Computed values

compound, space group, system, functional, result
Ni3Pt, I4/mmm, "(100) face, 7.2 Å thick film", r2SCAN, density of states within about 0.2 eV of the Fermi level 1.138 states/eV per atom; spin polarisation near the Fermi level -73.98 %; largest spin moment on one atom 1.031 μB
VIr2Co, P4/mmm, -, r²SCAN-L, density of states within about 0.4 eV of the Fermi level 0.704 states/eV per atom
SrMgPdZn, R3m, "neutral Mg vacancy, 32-atom cell", r2SCAN, density of states within about 0.4 eV of the Fermi level 0.440 states/eV per atom
MoNCl3, P-1, -, B3LYP, theoretical widest gap near the Fermi level 3.032 eV; theoretical gap between filled and empty levels 3.032 eV